Calculated properties

1. Ba₆Ni₅O₁₅ (R32, no. 155): r²SCAN+U rms displacement along one axis at 298 K (Ba) 0.084 Å, rms displacement along one axis at 298 K (Ni) 0.070 Å, rms displacement along one axis at 298 K (O) 0.088 Å
2. AlVO₃ (P2₁/m, no. 11): r²SCAN+U rms displacement along one axis at 298 K (Al) 0.062 Å, rms displacement along one axis at 298 K (V) 0.059 Å, rms displacement along one axis at 298 K (O) 0.070 Å
3. CuAlHfS₄ (Imma, no. 74): DFT (r2SCAN) rms displacement along one axis at 298 K (Cu) 0.107 Å, rms displacement along one axis at 298 K (Al) 0.094 Å, rms displacement along one axis at 298 K (Hf) 0.093 Å, rms displacement along one axis at 298 K (S) 0.083 Å
4. Ta₂Mo₂C₃ (C2/m, no. 12): DFT (r2SCAN) rms displacement along one axis at 298 K (Ta) 0.053 Å, rms displacement along one axis at 298 K (Mo) 0.054 Å, rms displacement along one axis at 298 K (C) 0.060 Å
5. Cs₂Au₂TiTe₄ (C222, no. 21): r²SCAN+rVV10 rms displacement along one axis at 298 K (Cs) 0.155 Å, rms displacement along one axis at 298 K (Au) 0.157 Å, rms displacement along one axis at 298 K (Ti) 0.107 Å, rms displacement along one axis at 298 K (Te) 0.127 Å
6. Ag₆SiO₄(SeO₄) (I4₁/amd, no. 141): DFT (r2SCAN) rms displacement along one axis at 298 K (Ag) 0.116 Å, rms displacement along one axis at 298 K (Si) 0.086 Å, rms displacement along one axis at 298 K (Se) 0.089 Å, rms displacement along one axis at 298 K (O) 0.119 Å
7. MgFeF₄ (Cmmm, no. 65): r²SCAN+U rms displacement along one axis at 298 K (Mg) 0.085 Å, rms displacement along one axis at 298 K (Fe) 0.081 Å, rms displacement along one axis at 298 K (F) 0.106 Å
8. CaLaGa₃S₇ (P2₁, no. 4): DFT (r2SCAN) rms displacement along one axis at 298 K (Ca) 0.156 Å, rms displacement along one axis at 298 K (La) 0.105 Å, rms displacement along one axis at 298 K (Ga) 0.100 Å, rms displacement along one axis at 298 K (S) 0.119 Å
9. CrVMoO₇ (P-1, no. 2): r²SCAN+U rms displacement along one axis at 298 K (Cr) 0.072 Å, rms displacement along one axis at 298 K (V) 0.071 Å, rms displacement along one axis at 298 K (Mo) 0.085 Å, rms displacement along one axis at 298 K (O) 0.116 Å
10. Cs₂PbO₂ (P-1, no. 2): r²SCAN+rVV10 rms displacement along one axis at 298 K (Cs) 0.149 Å, rms displacement along one axis at 298 K (Pb) 0.139 Å, rms displacement along one axis at 298 K (O) 0.152 Å
11. Cr3SnN (P-4m2): DFT (r2SCAN) rms displacement along one axis at 298 K (Cr) 0.086 Å, rms displacement along one axis at 298 K (Sn) 0.082 Å, rms displacement along one axis at 298 K (N) 0.074 Å
12. Ca2P2O7·2H2O (P-1): DFT (r2SCAN) rms displacement along one axis at 298 K (Ca) 0.092 Å, rms displacement along one axis at 298 K (H) 0.168 Å, rms displacement along one axis at 298 K (P) 0.080 Å, rms displacement along one axis at 298 K (O) 0.108 Å
13. K₃Ba₂US₆ (C2/m, no. 12): r²SCAN+rVV10 rms displacement along one axis at 298 K (K) 0.151 Å, rms displacement along one axis at 298 K (Ba) 0.108 Å, rms displacement along one axis at 298 K (U) 0.087 Å, rms displacement along one axis at 298 K (S) 0.110 Å
14. NZP-type CdZr₄(PO₄)₆: DFT (r2SCAN) rms displacement along one axis at 298 K (Cd) 0.114 Å, rms displacement along one axis at 298 K (Zr) 0.070 Å, rms displacement along one axis at 298 K (P) 0.075 Å, rms displacement along one axis at 298 K (O) 0.113 Å
15. antiperovskite Ti₃InC: DFT (r2SCAN) rms displacement along one axis at 298 K (Ti) 0.071 Å, rms displacement along one axis at 298 K (In) 0.070 Å, rms displacement along one axis at 298 K (C) 0.066 Å
16. Cs₃PuO₄(OH)₂·3H₂O (C2/c, no. 15): DFT (r2SCAN) rms displacement along one axis at 298 K (Cs) 0.151 Å, rms displacement along one axis at 298 K (Pu) 0.111 Å, rms displacement along one axis at 298 K (O) 0.157 Å, rms displacement along one axis at 298 K (H) 0.191 Å
17. CaLa2VO6 (P21/c): r²SCAN+U rms displacement along one axis at 298 K (Ca) 0.071 Å, rms displacement along one axis at 298 K (La) 0.078 Å, rms displacement along one axis at 298 K (V) 0.064 Å, rms displacement along one axis at 298 K (O) 0.090 Å
18. Cu₃VSe₂S₂ (Cmm2, no. 35): DFT (r2SCAN) rms displacement along one axis at 298 K (Cu) 0.113 Å, rms displacement along one axis at 298 K (V) 0.080 Å, rms displacement along one axis at 298 K (Se) 0.098 Å, rms displacement along one axis at 298 K (S) 0.097 Å
19. Ti₃Cu₃O (Fd-3m, no. 227): DFT (r2SCAN) rms displacement along one axis at 298 K (Ti) 0.074 Å, rms displacement along one axis at 298 K (Cu) 0.077 Å, rms displacement along one axis at 298 K (O) 0.068 Å
20. Na₂Ni(SeO₄)₂·2H₂O (P-1, no. 2): r²SCAN+U rms displacement along one axis at 298 K (Na) 0.143 Å, rms displacement along one axis at 298 K (Ni) 0.090 Å, rms displacement along one axis at 298 K (H) 0.162 Å, rms displacement along one axis at 298 K (Se) 0.087 Å, rms displacement along one axis at 298 K (O) 0.114 Å
21. Sr₃CaS₄ (P4/mmm, no. 123): r²SCAN+rVV10 rms displacement along one axis at 298 K (Sr) 0.088 Å, rms displacement along one axis at 298 K (Ca) 0.101 Å, rms displacement along one axis at 298 K (S) 0.092 Å
22. BaBe2Si2O7 (Pmn21): DFT (r2SCAN) rms displacement along one axis at 298 K (Ba) 0.092 Å, rms displacement along one axis at 298 K (Be) 0.074 Å, rms displacement along one axis at 298 K (Si) 0.061 Å, rms displacement along one axis at 298 K (O) 0.079 Å
23. BaMg₄Mn₆O₁₅ (Im-3m, no. 229): r²SCAN+U rms displacement along one axis at 298 K (Ba) 0.180 Å, rms displacement along one axis at 298 K (Mg) 0.072 Å, rms displacement along one axis at 298 K (Mn) 0.060 Å, rms displacement along one axis at 298 K (O) 0.080 Å
24. CdSnSb2 (I-42d): r²SCAN+rVV10 rms displacement along one axis at 298 K (Cd) 0.152 Å, rms displacement along one axis at 298 K (Sn) 0.122 Å, rms displacement along one axis at 298 K (Sb) 0.125 Å
25. Ni₂PtSi₄ (R-3m, no. 166): DFT (r2SCAN) rms displacement along one axis at 298 K (Ni) 0.069 Å, rms displacement along one axis at 298 K (Pt) 0.082 Å, rms displacement along one axis at 298 K (Si) 0.077 Å
26. olivine-type NaTmGeO₄: DFT (r2SCAN) rms displacement along one axis at 298 K (Na) 0.108 Å, rms displacement along one axis at 298 K (Tm) 0.067 Å, rms displacement along one axis at 298 K (Ge) 0.068 Å, rms displacement along one axis at 298 K (O) 0.086 Å
27. CdAlSbS (R3m, no. 160): r²SCAN+rVV10 rms displacement along one axis at 298 K (Cd) 0.130 Å, rms displacement along one axis at 298 K (Al) 0.108 Å, rms displacement along one axis at 298 K (Sb) 0.103 Å, rms displacement along one axis at 298 K (S) 0.110 Å
28. CaGeSiO5 (C2/c): DFT (r2SCAN) rms displacement along one axis at 298 K (Ca) 0.086 Å, rms displacement along one axis at 298 K (Ge) 0.056 Å, rms displacement along one axis at 298 K (Si) 0.056 Å, rms displacement along one axis at 298 K (O) 0.073 Å
29. PdSnS (P2₁3, no. 198): DFT (r2SCAN) rms displacement along one axis at 298 K (Pd) 0.072 Å, rms displacement along one axis at 298 K (Sn) 0.080 Å, rms displacement along one axis at 298 K (S) 0.079 Å
30. Mn2ZrS4 (P4122): DFT (r2SCAN) rms displacement along one axis at 298 K (Mn) 0.111 Å, rms displacement along one axis at 298 K (Zr) 0.105 Å, rms displacement along one axis at 298 K (S) 0.100 Å
31. BaCa₅Te₆ (C2/m, no. 12): r²SCAN+rVV10 rms displacement along one axis at 298 K (Ba) 0.105 Å, rms displacement along one axis at 298 K (Ca) 0.114 Å, rms displacement along one axis at 298 K (Te) 0.105 Å
32. GdPS (Pnma, no. 62): DFT (r2SCAN) rms displacement along one axis at 298 K (Gd) 0.074 Å, rms displacement along one axis at 298 K (P) 0.083 Å, rms displacement along one axis at 298 K (S) 0.077 Å